wurtzite aluminium nitride, titanium–magnesium defect pair (Ti_Al–Mg_Al), charge +1, spin 1/2, about Cs symmetry, nucleus: Mg with 4 N at 1.98 to 2.21 Å, part of the defect, 2.21 Å from the atom with the most spin; r2SCAN on HSE06 geometries (remark: the isotropic part lacks core polarization); ²⁵Mg isotropic hyperfine coupling constant: 6.87 MHz; anisotropic ²⁵Mg hyperfine coupling constant b (A∥ = a + 2b): -1.80 MHz
substitutional tin (Sn_In) with additional fluorine near the a-HfO2/a-In2O3 heterointerface, 3.0 Å from interface 1 on the amorphous In2O3 side; HSE06 hybrid DFT (remark: one site in one model; not checked against measurements); dissociation energy for release of a free F atom, defect charge q = +1 in both initial and final states: 2.15 eV; binding energy Eb referenced to an isolated F atom, positive for a bound state, for the Fermi level at the conduction band minimum of amorphous In2O3: 3.31 eV
wolfram (W) (Im-3m), free-standing 1.12 nm thick (110) film, 5-atomic-layer slab, ordered F adsorption on the top side at a coverage of 7 × 10¹⁴ atoms/cm²; RPBE on rescaled r2SCAN geometries; DOS(EF) normalised by the number of atoms in the conductor: 0.646 states/(eV atom)
initially bare α-quartz SiO2(0001), closed by siloxane bridges, after replacing 2.8 O per nm² by S, reaction O(surface) + H2S(g) → S(surface) + H2O(g), 1.44 nm² cell; HSE06//r2SCAN+rVV10 (remark: not checked against measurements); mean differential reaction energy over the range from zero to this coverage: 1.37 eV; avg. reaction energy, initial coverage 1.4 nm⁻², final coverage as stated: 1.08 eV